Computed values

The (100) surface plane of orthorhombic lithium metagermanate (Li2GeO3) in Cmc21 (t_film = 14.4 Å) was studied in WC, where its ionization energy equals 6.0 eV.
Within rev-vdW-DF2, a nanosheet of rhombohedral GeSb2Se2Te2 in R3m (1-layer-thick film) is found to have a mean distance to the nearest neighbour of 2.880 Å, a height between the outermost atoms of 10.52 Å and a lattice constant a of 4.124 Å.